amorphous Bi58Ga19Al18Ti5 oxide | r²SCAN+rVV10 (remark: a learned potential made the glass) | volumetric mass density 6.941 g/cm3 | Young's modulus (Y) 54.6 GPa | ⟨CN_cation⟩ 4.75 | mean bond length 2.108 Å | energy of formation -1.88 eV/atom